## gaseous SnMe2(OH)2⁻, doublet, anion of: dihydroxodimethyltin
ωB97X-D3(BJ) results
zero-point vibrational energy: 2.593 eV

## gaseous SiH2(NCO)⁻, singlet, anion of: dihydrido(isocyanato)silicon
ωB97X-D3(BJ) results
zero-point vibrational energy: 0.752 eV
lowest harmonic vibrational frequency: 73 1/cm
highest harmonic vibrational frequency: 2368 1/cm

## gaseous POCl3⁻, doublet, anion of: phosphoryl chloride
ωB97X-D3(BJ) results
zero-point vibrational energy: 0.203 eV
lowest harmonic vibrational frequency: 83 1/cm
highest harmonic vibrational frequency: 1270 1/cm

## gaseous GaMe3(NCMe)⁻, doublet, anion of: (acetonitrile)trimethylgallium
ωB97X-D3(BJ) results
zero-point vibrational energy: 4.103 eV

## gaseous TaCl4(StBu)⁻, doublet, anion of: (tert-butanethiolato)tetrachlorotantalum
ωB97X-D3(BJ) results
zero-point vibrational energy: 3.515 eV

## gaseous SeCl(NH2)⁻, doublet, in loosely held pieces, anion of: amidochloroselenium
ωB97X-D3(BJ) results
zero-point vibrational energy: 0.695 eV
lowest harmonic vibrational frequency: 73 1/cm
highest harmonic vibrational frequency: 3665 1/cm

## gaseous CrMe, name: methylchromium
ωB97X-D3(BJ) results
zero-point vibrational energy: 0.920 eV
lowest harmonic vibrational frequency: 488 1/cm
highest harmonic vibrational frequency: 3104 1/cm

## gaseous InHFCl⁻, doublet, anion of: chlorofluorohydridoindium
ωB97X-D3(BJ) results
zero-point vibrational energy: 0.205 eV

## gaseous GaMe3(C2H4)⁻, doublet, anion of: (ethylene)trimethylgallium
ωB97X-D3(BJ) results
zero-point vibrational energy: 4.231 eV

## gaseous Zn(NCO)2, name: bis(isocyanato)zinc
ωB97X-D3(BJ) results
zero-point vibrational energy: 0.725 eV
lowest harmonic vibrational frequency: 22 1/cm
highest harmonic vibrational frequency: 2390 1/cm

## gaseous BCl(NMe3)⁺, doublet, cation of: chloro(trimethylamine)boron
ωB97X-D3(BJ) results
zero-point vibrational energy: 3.503 eV

## gaseous MoH2F4⁻, doublet, anion of: tetrafluorodihydridomolybdenum
ωB97X-D3(BJ) results
zero-point vibrational energy: 0.634 eV
lowest harmonic vibrational frequency: 151 1/cm
highest harmonic vibrational frequency: 2074 1/cm

## gaseous TiH2, name: titanium dihydride
ωB97X-D3(BJ) results
zero-point vibrational energy: 0.230 eV

## gaseous SeH(vinyl), name: hydrido(vinyl)selenium
ωB97X-D3(BJ) results
zero-point vibrational energy: 1.372 eV
lowest harmonic vibrational frequency: 216 1/cm
highest harmonic vibrational frequency: 3253 1/cm

## gaseous InMe2(SH)⁺, doublet, cation of: dimethyl(sulfanyl)indium
ωB97X-D3(BJ) results
zero-point vibrational energy: 2.183 eV

## gaseous MgH(NMe2)⁻, doublet, anion of: (dimethylamido)hydridomagnesium
ωB97X-D3(BJ) results
zero-point vibrational energy: 2.302 eV

## gaseous Ni(OMe)2, name: dimethoxonickel
ωB97X-D3(BJ) results
zero-point vibrational energy: 2.256 eV

## gaseous NHCl, name: chlorohydridonitrogen
ωB97X-D3(BJ) results
zero-point vibrational energy: 0.342 eV

## gaseous Si(SiCl3)⁻, triplet, anion of: (trichlorosilyl)silicon
ωB97X-D3(BJ) results
zero-point vibrational energy: 0.164 eV
lowest harmonic vibrational frequency: 112 1/cm
highest harmonic vibrational frequency: 546 1/cm

## gaseous HfCp, name: (cyclopentadienyl)hafnium
ωB97X-D3(BJ) results
zero-point vibrational energy: 2.273 eV

## gaseous SiClBr3⁺, doublet, cation of: tribromochlorosilane
ωB97X-D3(BJ) results
zero-point vibrational energy: 0.158 eV
lowest harmonic vibrational frequency: 82 1/cm
highest harmonic vibrational frequency: 685 1/cm

## gaseous AlOF⁻, doublet, anion of: fluorooxoaluminium
ωB97X-D3(BJ) results
zero-point vibrational energy: 0.118 eV

## gaseous BEtCl2⁺, doublet, cation of: dichloro(ethyl)borane
ωB97X-D3(BJ) results
zero-point vibrational energy: 1.895 eV

## gaseous PI3, name: phosphorus triiodide
ωB97X-D3(BJ) results
zero-point vibrational energy: 0.087 eV